First-principles data

HfTiO4 (P2/c), electrons
functional: HSE06 + SOC
absolute Seebeck coefficient S(T = 900 K) at doping level N = 1e+18 cm⁻³: -833 μV/K
absolute Seebeck coefficient S(T = 900 K) at doping level N = 1e+19 cm⁻³: -635 μV/K
absolute Seebeck coefficient S(T = 900 K) at doping level N = 1e+20 cm⁻³: -437 μV/K
absolute Seebeck coefficient S(T = 900 K) at doping level N = 1e+21 cm⁻³: -240 μV/K